When H trapped at a vacancy of Au in AuAl2 [Fm-3m] (H next to 4 Al) is calculated with RPBE on rescaled r²SCAN geometries (remark: not checked against measurements), the vacancy trapping energy of interstitial hydrogen neglecting zero-point energy (positive when trapping is favorable) is 0.86 eV and the zero-point-corrected vacancy binding energy E_bind of interstitial H (ZPE from r2SCAN, positive when binding is favorable) is 0.95 eV.

When the V_Ti–H complex in TiAl [No. 123] (H next to 3 Ti and 2 Al) is calculated with RPBE on rescaled r²SCAN geometries (remark: not checked against measurements; run without spin, though r2SCAN would give the crystal moments), the vacancy trapping energy of interstitial hydrogen neglecting zero-point energy (positive when trapping is favorable) is 0.21 eV and the zero-point-corrected vacancy binding energy E_bind of interstitial H (ZPE from r2SCAN, positive when binding is favorable) is 0.21 eV.

When H trapped at a vacancy of Sc in Al3Sc [Pm-3m] (H next to 4 Al and 1 Sc) is calculated with RPBE on rescaled r²SCAN geometries (remark: not checked against measurements), the vacancy trapping energy of interstitial hydrogen neglecting zero-point energy (positive when trapping is favorable) is 0.14 eV and the zero-point-corrected vacancy binding energy E_bind of interstitial H (ZPE from r2SCAN, positive when binding is favorable) is 0.19 eV.

When H bound to the V vacancy in V2AlC [No. 194] (H next to 3 V, one Al atom moved from its own site to a site of V) is calculated with r²SCAN (remark: not checked against measurements), the vacancy trapping energy of interstitial hydrogen neglecting zero-point energy (positive when trapping is favorable) is 0.64 eV and the E_b of interstitial H to the vacancy (with ZPE, E_b > 0 for attraction) is 0.61 eV.

When H at a vacancy trap site in W [No. 229] (H next to 5 W) is calculated with r²SCAN (remark: it has a very soft mode at the vacancy, so its vibrations are rough), the E_b of interstitial H to the vacancy (with ZPE, E_b > 0 for attraction) is 1.42 eV.

We ran r²SCAN+rVV10 on rescaled r²SCAN geometries on H at a vacancy trap site in V [No. 229] (H next to 5 V) (remark: run without spin, though r2SCAN would give the crystal moments) and found that its vacancy trapping energy of interstitial hydrogen neglecting zero-point energy (positive when trapping is favorable) is 0.34 eV and its zero-point-corrected vacancy binding energy E_bind of interstitial H (ZPE from r2SCAN, positive when binding is favorable) is 0.41 eV.

We ran r²SCAN on H trapped at a vacancy of Nb in NbC [Fm-3m] (H next to 1 C) (remark: not checked against measurements) and found that its vacancy trapping energy of interstitial hydrogen neglecting zero-point energy (positive when trapping is favorable) is 1.85 eV and its E_b of interstitial H to the vacancy (with ZPE, E_b > 0 for attraction) is 1.89 eV.

When the V_Ti–H complex in RuTi [No. 221] (H next to 2 Ru and 2 Ti) is calculated with r²SCAN+rVV10 on rescaled r²SCAN geometries (remark: not checked against measurements; it has a very soft mode at the vacancy, so its vibrations are rough), the zero-point-corrected vacancy binding energy E_bind of interstitial H (ZPE from r2SCAN, positive when binding is favorable) is 1.04 eV.

We ran RPBE on rescaled r²SCAN geometries on the V_C–H complex in W2C [No. 162] (the lowest of the inequivalent C sites, H next to 6 W) (remark: not checked against measurements) and found that its vacancy trapping energy of interstitial hydrogen neglecting zero-point energy (positive when trapping is favorable) is 0.48 eV and its zero-point-corrected vacancy binding energy E_bind of interstitial H (ZPE from r2SCAN, positive when binding is favorable) is 0.44 eV.

We ran RPBE on H trapped at a vacancy in Fe [Im-3m] (ferromagnetic, H next to 5 Fe) and found that its vacancy trapping energy of interstitial hydrogen neglecting zero-point energy (positive when trapping is favorable) is 0.50 eV and its E_b of interstitial H to the vacancy (with ZPE, E_b > 0 for attraction) is 0.60 eV.

We ran r²SCAN on the V_P–H complex in MoP [No. 187] (H next to 3 Mo and 1 P) (remark: not checked against measurements) and found that its vacancy trapping energy of interstitial hydrogen neglecting zero-point energy (positive when trapping is favorable) is 0.79 eV and its E_b of interstitial H to the vacancy (with ZPE, E_b > 0 for attraction) is 0.87 eV.

We ran r²SCAN on H trapped at a vacancy of N in TiAlN2 [I41/amd] (H next to 3 Ti and 3 Al) (remark: not checked against measurements) and found that its vacancy trapping energy of interstitial hydrogen neglecting zero-point energy (positive when trapping is favorable) is 2.53 eV and its E_b of interstitial H to the vacancy (with ZPE, E_b > 0 for attraction) is 2.65 eV.

We ran PBEsol on rescaled r²SCAN geometries on H trapped at a vacancy of Al in CuAl2 [I4/mcm] (H next to 2 Al) (remark: not checked against measurements) and found that its vacancy trapping energy of interstitial hydrogen neglecting zero-point energy (positive when trapping is favorable) is 0.23 eV and its zero-point-corrected vacancy binding energy E_bind of interstitial H (ZPE from r2SCAN, positive when binding is favorable) is 0.23 eV.

We ran r²SCAN+rVV10 on rescaled r²SCAN geometries on the V_Ta–H complex in TaB2 [No. 191] (H next to 1 B) (remark: not checked against measurements; the real crystal is probably full of vacancies, unlike this ideal one) and found that its vacancy trapping energy of interstitial hydrogen neglecting zero-point energy (positive when trapping is favorable) is 1.11 eV and its zero-point-corrected vacancy binding energy E_bind of interstitial H (ZPE from r2SCAN, positive when binding is favorable) is 1.13 eV.

We ran r²SCAN+rVV10 on rescaled r²SCAN geometries on H trapped at a vacancy of Ni in NiAl [Pm-3m] (H next to 1 Ni) (remark: not checked against measurements) and found that its vacancy trapping energy of interstitial hydrogen neglecting zero-point energy (positive when trapping is favorable) is 0.39 eV and its zero-point-corrected vacancy binding energy E_bind of interstitial H (ZPE from r2SCAN, positive when binding is favorable) is 0.39 eV.

When H trapped at a vacancy of C in MoC [P-6m2] (H next to 6 Mo and 8 C) is calculated with r²SCAN+rVV10 on rescaled r²SCAN geometries (remark: not checked against measurements), the vacancy trapping energy of interstitial hydrogen neglecting zero-point energy (positive when trapping is favorable) is 0.60 eV and the zero-point-corrected vacancy binding energy E_bind of interstitial H (ZPE from r2SCAN, positive when binding is favorable) is 0.74 eV.

We ran RPBE on rescaled r²SCAN geometries on H trapped at a vacancy in Ti [P63/mmc] (H next to 5 Ti) and found that its vacancy trapping energy of interstitial hydrogen neglecting zero-point energy (positive when trapping is favorable) is 0.25 eV and its zero-point-corrected vacancy binding energy E_bind of interstitial H (ZPE from r2SCAN, positive when binding is favorable) is 0.23 eV.

We ran PBEsol on rescaled r²SCAN geometries on H at a vacancy trap site in Re [No. 194] (H next to 3 Re) and found that its vacancy trapping energy of interstitial hydrogen neglecting zero-point energy (positive when trapping is favorable) is 0.41 eV and its zero-point-corrected vacancy binding energy E_bind of interstitial H (ZPE from r2SCAN, positive when binding is favorable) is 0.37 eV.

We ran r²SCAN+rVV10 on rescaled r²SCAN geometries on the V_N–H complex in HfN [No. 225] (H next to 6 Hf) (remark: not checked against measurements) and found that its vacancy trapping energy of interstitial hydrogen neglecting zero-point energy (positive when trapping is favorable) is 1.70 eV and its zero-point-corrected vacancy binding energy E_bind of interstitial H (ZPE from r2SCAN, positive when binding is favorable) is 1.84 eV.

We ran r²SCAN+rVV10 on rescaled r²SCAN geometries on H trapped at a vacancy of Ir in IrAl [Pm-3m] (H next to 1 Ir and 4 Al) (remark: not checked against measurements; the real crystal is probably full of vacancies, unlike this ideal one) and found that its vacancy trapping energy of interstitial hydrogen neglecting zero-point energy (positive when trapping is favorable) is 0.99 eV and its zero-point-corrected vacancy binding energy E_bind of interstitial H (ZPE from r2SCAN, positive when binding is favorable) is 0.97 eV.

We ran r²SCAN on H trapped at a vacancy of Al in Ti2AlC [P63/mmc] (H next to 3 Ti) (remark: not checked against measurements) and found that its vacancy trapping energy of interstitial hydrogen neglecting zero-point energy (positive when trapping is favorable) is 0.73 eV and its E_b of interstitial H to the vacancy (with ZPE, E_b > 0 for attraction) is 0.77 eV.

When H trapped at a vacancy of Al in ScAl [Pm-3m] (H next to 1 Al and 4 Sc) is calculated with r²SCAN (remark: not checked against measurements), the vacancy trapping energy of interstitial hydrogen neglecting zero-point energy (positive when trapping is favorable) is 0.67 eV and the E_b of interstitial H to the vacancy (with ZPE, E_b > 0 for attraction) is 0.65 eV.

We ran RPBE on rescaled r²SCAN geometries on the V_N–H complex in V2N [No. 162] (the lowest of the inequivalent N sites, H next to 6 V) (remark: not checked against measurements) and found that its vacancy trapping energy of interstitial hydrogen neglecting zero-point energy (positive when trapping is favorable) is 0.57 eV and its zero-point-corrected vacancy binding energy E_bind of interstitial H (ZPE from r2SCAN, positive when binding is favorable) is 0.56 eV.

When the V_N–H complex in TaN [No. 187] (H next to 6 Ta and 2 N) is calculated with RPBE on rescaled r²SCAN geometries (remark: not checked against measurements), the vacancy trapping energy of interstitial hydrogen neglecting zero-point energy (positive when trapping is favorable) is 0.50 eV and the zero-point-corrected vacancy binding energy E_bind of interstitial H (ZPE from r2SCAN, positive when binding is favorable) is 0.71 eV.